First-principles data

HfZrTa2Ge2 (I4mm) by WC (remark: doubtful: it includes the strain energy of another functional's geometry) => formation energy -0.65 eV/atom
TaMoAu₂ (Cmmm) by DFT (r2SCAN) => formation energy 0.11 eV/atom